At the optB88-vdW//rev-vdW-DF2 level, the dissociation step *CCHC → *CHC + *C on the (0001) facet of Ru (remark: the same calculation in rev-vdW-DF2 missed its lab check) shows an E_TS − E_IS, with the adsorbed reactant as initial state of 0.95 eV.
According to BEEF-vdW on rescaled rev-vdW-DF2 geometries, substitutional C on one Sc site 4.8 Å below the Sc-terminated ScSi(010) surface (axes c < a < b, C relaxes off the site) (remark: the same calculation in rev-vdW-DF2 missed its lab check on pure metals; run without spin, though it may be magnetic; metastable, as the impurity lies lower away from the site) has a ΔE_f(C_Sc) vs. CH4(g) − 2 H2(g) and solid Sc of 6.06 eV.
According to CCSD(T)//ωB97X-D3(BJ), gaseous MgH(NHMe) (name: hydrido(methylamido)magnesium) (remark: not checked against measurements) has a vertical ionization potential of 8.10 eV, an ionization energy (adiabatic) of 7.81 eV, an EA (adiabatic) of 0.21 eV and a vertical detachment energy of the anion of 0.72 eV.
According to harmonic transition-state theory on rev-vdW-DF2, SiCl2F(a) → SiCl2(a) + F(a) on the Si-terminated (110) face of Mo3Si (remark: this method missed its lab check on barriers) has a log₁₀ of the forward rate constant k_f (s⁻¹) at 200 °C of 6.0, a log₁₀ of the forward rate constant k_f (s⁻¹) at 300 °C of 7.3, a log₁₀ of the forward rate constant k_f (s⁻¹) at 400 °C of 8.1 and a log10 of the reverse rate constant in s⁻¹ at 300 °C, per site at unit coverages of 9.7.
At the r2SCAN ΔSCF on r2SCAN+rVV10 geometries level, a Hf atom (bonded to 4 Br, and to 3 Cu of the surface) of intact adsorbed HfBr4 on uncovered (111) face of copper (θ = 1.14 nm⁻²) (remark: not checked against measurements; less sure for a transition metal in a compound) shows a XPS chemical shift of Hf 4f7/2 vs. Hf bonded to 4 Br in HfBr4(g) (adsorbate-free surface work function added) of -3.10 eV, an initial-state Hf 4f7/2 binding energy shift (vs. Hf bound to 4 Br in gaseous HfBr4, work function of the adsorbate-free surface added) of -0.24 eV and a final-state (FS) term of the Hf 4f7/2 CLS (ref. Hf bound to 4 Br in HfBr4 gas, adsorbate-free surface WF added) of -2.86 eV.
According to PBEsol + spin-orbit coupling + Landauer transport, the Σ9 (111)/(-1-15)[1-10] asymmetric tilt grain boundary in bcc W (remark: the same calculation in r2SCAN missed its lab check) has an AR of 1.83 fΩ m², an electron reflection coefficient R (mean), (111) side incidence of 58.9 %, an electron reflection coefficient R (mean), (-1-15) side incidence of 60.0 % and a G/A (Landauer) of 0.3252 ×10¹⁵ S/m².
According to PBE0-D3(BJ)/SMD//B3LYP-D4 with no outer waters and a literature proton hydration energy, the aqueous equilibrium [Ni(C2H7O7P2)(H2O)5]⁺ ⇌ [Ni(C2H6O7P2)(H2O)4] + H2O + H⁺ (ligand, in any protonation state: 1-hydroxyethane-1,1-diphosphonate) (remark: the same calculation in ωB97M-V/SMD missed its lab check; the method's mean absolute error on like measurements is 4.1 log units) has a pKa value at 25 °C of -3.1.
According to harmonic transition-state theory on rev-vdW-DF2, the reaction CH3Cl* → CH3* + Cl* on Al-terminated RuAl(100) (remark: this method missed its lab check on barriers) has a log₁₀ of the forward rate constant k_f (s⁻¹) at 200 °C of 10.3, a log₁₀ of the forward rate constant k_f (s⁻¹) at 300 °C of 10.8, a log₁₀ of the forward rate constant k_f (s⁻¹) at 400 °C of 11.2, a log10 of the reverse rate constant in s⁻¹ at 300 °C, per site at unit coverages of -9.6 and a log10 of the reaction probability per incident gas molecule at 300 °C of -0.9.